Calculated properties

amorphous InGaZnO4 with 6.9 OH/nm², band of the Ga-O stretch of OH bonded to Ga (the higher in wavenumber of 2 such; one mode per cell) at the reacting site before the step O-HfCl3* + H2O → O-HfCl2(OH)* + HCl (earlier: HfCl4 binds at O-H and loses Cl as HCl), cell area 1.2 nm² by rev-vdW-DF2 (remark: one small patch, and a learned potential made the glass; other bonds also changed, which the equation doesn't show) => mean bond distance of the stretching bonds 1.805 angstrom